monoclinic LaSeBr (P2₁/c)
functional: r²SCAN+rVV10
net magnetization: 0.0 μ_B/atom

monoclinic Lu₂BaF₈ (C2/m)
functional: HSE06 hybrid DFT
net magnetization: 0.0 μ_B/atom